Calculated properties

* RuNi₄Al₅ in P4/m: DFT-LDA (remark: doubtful: it includes the strain energy of another functional's geometry) formation energy -0.7 eV atom⁻¹
* Zr₂PdSb₃ in P4̄m2, neutral point defect V_Pd, 24-atom cell: DFT (r2SCAN) average outward breathing displacement of the defect's nearest neighbours 0.023 Å, maximum displacement of a host atom from its unrelaxed position 0.044 Å